First-principles data

DFT-r2SCAN run on RbKSe5 (010) surface (space group No. 8), thickness t = 8.4 Å finished: surface energy σ = 0.23 J/m²
DFT-r2SCAN run on NbTi3O8 (space group No. 25), neutral Nb-on-Ti antisite (site 3 of 3), 24-atom supercell finished: average outward movement of the atoms coordinating the defect site = 0.027 Å, largest host-atom relaxation distance = 0.078 Å
HISS run on AgZn2GaO4 (100) surface (space group No. 121), thickness t = 7.2 Å finished: computed band gap E_g = 2.81 eV
r2SCAN+rVV10 run on Fe2Ni3Cu (110) surface (space group No. 123), thickness t = 10.5 Å finished: magnetic moment = 1.28 Bohr magnetons per atom
DFT-r2SCAN run on FeCoNi (110) surface (space group No. 123), thickness t = 6.9 Å finished: surface energy σ = 2.42 J/m²
DFT-HSE06 run on Cs2SeCl6 (space group Fm-3m), (110) surface, 7.3 Å film finished: surface energy σ = 0.08 J/m²
r2SCAN+rVV10 run on Ga2V2O7 (010) surface (space group No. 12), thickness t = 12.8 Å finished: magnetic moment = 0.18 Bohr magnetons per atom
SCAN+rVV10 run on Ca3Zn2Ga9 (space group C2/m), In substituting for Ga (12-fold site), 1 in 18 (remark: doubtful: it includes the strain energy of another functional's geometry) finished: substitution energy E_sub = -0.07 eV
MGGAC run on CrMnAl (space group No. 107), vanadium on the Cr site, sublattice concentration 1/9 finished: electronic DOS in a window of about ±0.4 eV centered on the Fermi energy = 0.592 states/eV per atom
DFT-r2SCAN run on Pb3ZnSTe3 (space group Amm2) finished: electron effective mass = 0.24 m_e
MACE-MPA-0 (machine-learned potential) run on Ta5Pt (space group C2/m) finished: ΔE_f = -0.23 eV per atom
LDA+U+SOC run on B1 ZrC finished: electronic DOS in a window of about ±0.4 eV centered on the Fermi energy = 0.157 states/eV per atom
DFT-r2SCAN run on BaIrRhCu (11-20) surface (space group No. 160), thickness t = 8.7 Å finished: electronic DOS in a window of about ±0.2 eV centered on the Fermi energy = 0.658 states/eV per atom, DOS spin polarization near E_F = -20.04 %, largest on-site spin moment = 0.566 Bohr magnetons
DFT-PBEsol run on MoNi9Al2 (space group P4/mmm) finished: a-axis lattice constant = 3.546 Å, c-axis lattice parameter = 10.57 Å
HISS run on YHf4Ru5 (101) surface (space group No. 123), thickness t = 12.7 Å finished: computed band gap E_g = 0.00 eV
DFT-PBEsol run on TaRhCuGa (space group No. 216), neutral Ga-on-Cu antisite, 32-atom supercell (remark: doubtful) finished: cell spin magnetic moment = 0.319 Bohr magnetons, largest on-site spin moment = 0.037 Bohr magnetons